We ran ωB97M-V/SMD//B3LYP-D4 on the intermediate in the aqueous cleavage of the Si-Cl bond of Si(SiH3)3-Cl (a cluster model of silicon after a halogen's etch) by HF (2 further explicit waters, etchant at 1 mol/L, associative path; at this point: adduct) and found that its Si-Cl Wiberg bond order (bond to the leaving group) is 0.30, its intrinsic atomic orbital charge on the central Si is 0.43 e, its intrinsic atomic orbital charge on the leaving Cl is -0.68 e and its Si-F Wiberg bond order (new bond) is 0.42. We ran r2SCAN on the In_{Hf}–Cu_{i} center in m-HfO2 (in the q = +2 charge state) (remark: such values missed their lab check, which had only other elements) and found that its initial-state Hf 4f binding-energy shift from the perfect crystal (one atom 3.1 Å from the defect's centre) is 0.57 eV, its initial-state Hf 4f binding-energy shift from the perfect crystal (one atom 3.4 Å from the defect's centre) is 0.62 eV and its initial-state Hf 4f binding-energy shift from the perfect crystal (one atom 3.9 Å from the defect's centre) is 0.59 eV. When an added Mg atom in a-La2Si2O7 (charge 0 e, most stable site in each amorphous cell, cell-averaged) is calculated with r2SCAN (remark: not checked against measurements; a learned potential made the glass; the glass settled further in some cells), the solution energy (against bulk Mg) is -0.59 eV and the solution energy (against a free Mg atom) is -2.30 eV. We ran harmonic transition-state theory on RPBE//rev-vdW-DF2 on the reaction Ta((CH3)3CN)(N(CH3)2)(NH2)* → Ta((CH3)3CN)(HN(CH3)2)(NH)* on N-terminated ε-TaN(10-11) and found that its log10 of the forward rate constant in s⁻¹ (200 °C) is -2.2, its log10 of the forward rate constant in s⁻¹ (300 °C) is 0.4, its log10 of the forward rate constant in s⁻¹ (400 °C) is 2.3 and its log10 of the backward rate constant in s⁻¹ (300 °C) is 0.7. We ran r2SCAN on the C_{As}–V_{B} center in cubic AsB (charge 0, C3v symmetry, local vibrational mode: the 3rd highest of 5, mostly of atoms other than the defect's C, 2-fold degenerate, in a phonon gap) (remark: another spin is lower in r2SCAN) and found that its share of the mode's kinetic energy (on a nearby B, the 4th highest in share of 5 such) is 0.04 and its share of the mode's kinetic energy (on a nearby B, the 5th highest in share of 5 such) is 0.03. When an O atom (bonded to 1 In, 1 Ga and 1 Zn; to 1 In, 1 Ga and 2 Zn without the defect; 3.64 Å from the defect) at interstitial H (charge -1; as a hydroxyl; nearest metals Zn at 2.6 Å, Zn at 2.7 Å, In at 2.7 Å, Ga at 3.0 Å and Zn at 3.2 Å) in amorphous multicomponent oxide with In, Ga and Zn cations in a mole ratio of 2:1:2 is calculated with HSE06 on r2SCAN geometries (remark: such values missed their lab check; a learned potential made the glass; it may ionize in a larger cell; metals trap two of the electrons, and in HSE06 such forms are almost never as stable as charge +1; includes a lasting rearrangement of the glass), the quadrupole coupling C_Q of ¹⁷O is 5.24 MHz. When the reaction O-H* + Si(OMe)4 → O-Si(OMe)3* + MeOH (first ligand exchange) on hydroxylated α-Al2O3(0001) slab carrying 15.3 bridging OH groups per square nanometre (simulation box cross-sectional area: 1.37 nm2) is calculated with r2SCAN+rVV10, the length of the new Si-O bond in the product is 1.60 Å. When a Ga atom (bonded to 4 O; 3.51 Å from the defect) at an O vacancy (charge 0; the missing O was bonded to 2 In and 2 Zn; nearest metals Zn at 1.6 Å, Zn at 1.7 Å, In at 2.0 Å, In at 2.3 Å and Ga at 3.3 Å) in amorphous multicomponent oxide with In, Ga and Zn cations in a mole ratio of 5:1:3 is calculated with LAK on r2SCAN geometries (remark: such values missed their lab check; a learned potential made the glass; the structure isn't a minimum in HSE06), the quadrupole coupling C_Q of ⁷¹Ga is -8.5 MHz. We ran ωB97M-V/SMD//B3LYP-D4 with no outer waters on the aqueous conversion of [Ru(H2PO4)(OH)3(H2O)2] (octahedral, triplet, ligand bound by 1 phosphoryl O, protonated at phosphoryl O ×2) to [Ru(H2PO4)(OH)3(H2O)] (trigonal bipyramidal, singlet, ligand bound by 1 phosphoryl O, protonated at phosphoryl O ×2) (balanced by liquid water; ligand, in any protonation state: phosphate) (remark: not checked against measurements) and found that its standard Gibbs energy change at 25 °C is -3.3 kJ/mol. We ran LAK on r2SCAN geometries on an O atom (bonded to 4 Zn; 3.00 Å from the defect) at interstitial H (charge -1; as H on metal; nearest metals Zn at 1.7 Å, Zn at 1.8 Å, Zn at 2.8 Å, Zn at 3.3 Å and Zn at 3.4 Å) in amorphous Ga-Zn-O with Ga:Zn = 1:5 (remark: such values missed their lab check; a learned potential made the glass; usually not the lowest form at this charge) and found that its quadrupole coupling C_Q of ¹⁷O is 2.49 MHz. When an antipolar Pbca Hf0.5Zr0.5O2 (011) slab in vacuum (8 cation layers) (10.0 x 5.2 x 5.1 Å reference cell for hkl, interleaved Hf and Zr planes, top and bottom surfaces each with 3 H2O adsorbed per 73 Å² cell) is calculated with LDA on r2SCAN+rVV10 geometries (remark: the same calculation in r2SCAN+rVV10 missed its lab check), the surface energy (mean of both faces, relative to the crystal and free H2O at 0 K) is 0.5 J/m2 and the energy change from the bare film (per H2O taken up, negative if favorable) is -2.240 eV. We ran r2SCAN on Nb at the coincidence boundary between Ru (0001) and WC-prototype TaN (0001) terminated by Ta (preferred site, area per solute 1.01 nm², surface cell ratio 16:13, relative rotation 13.9°, residual TaN strain 2.2% / 2.2%) (remark: an idealized interface, with no sites tried inside the TaN) and found that its shortest Nb-Ru distance from the solute is 2.62 Å, its Bader charge of the Nb solute is 1.33 e, its Hirshfeld magnetic moment of the Nb solute is 0.00 μB and its Voronoi volume of the Nb solute is 14.2 Å³. When gaseous Sb(SiMe3)Cl2 (name: dichloro(trimethylsilyl)antimony) is calculated with binary-encounter-Bethe (BEB) theory on Hartree-Fock orbitals with an ωB97M-V threshold (remark: not checked against measurements), the total electron-impact ionization cross section at 10 eV is 0.402 Å², the total electron-impact ionization cross section at 12 eV is 0.992 Å², the total electron-impact ionization cross section at 15 eV is 3.37 Å², the total electron-impact ionization cross section at 20 eV is 8.76 Å², the total electron-impact ionization cross section at 30 eV is 16.0 Å² and the total electron-impact ionization cross section at 50 eV is 21.4 Å². We ran r2SCAN + T-matrix and Boltzmann transport on a B_{As} center in zinc blende AlAs (neutral defect with 2 unpaired electrons, concentration 1 × 10²⁰ cm⁻³, T = 300 K, RTA) (remark: this method missed its lab check; leaves out scattering by the defect's spin or reorientation; rough, as its electronic state depends on the k-points; sensitive to a small gap between the defect's levels) and found that its phonon frequency (below which 50% of the heat is carried) is 2.5 THz and its phonon mean free path (below which 50% of the heat is carried) is 54 nm. We ran binary-encounter-Bethe (BEB) theory on Hartree-Fock orbitals with an ωB97M-V threshold on gaseous CoI(CO)2 (name: dicarbonyliodocobalt) (remark: not checked against measurements; its ionization threshold is unsure) and found that its electron-impact ionization rate coefficient (Maxwellian electrons, kT = 2 eV) is 8.1e-16 m³/s, its electron-impact ionization rate coefficient (Maxwellian electrons, kT = 3 eV) is 5e-15 m³/s and its electron-impact ionization rate coefficient (Maxwellian electrons, kT = 5 eV) is 2.5e-14 m³/s. We ran harmonic transition-state theory on rev-vdW-DF2 on the reaction Cu(hfac)2* + H* → Cu(hfac)* + Hhfac* on Cu(111) (Hhfac: hexafluoroacetylacetone (enol), hfac: hexafluoroacetylacetonate) (remark: this method missed its lab check on barriers; a lower path, on which other bonds change too, may exist; only an estimate, as no saddle converged) and found that its log10 of the backward rate constant in s⁻¹ (300 °C, per site at unit coverages) is 6.0.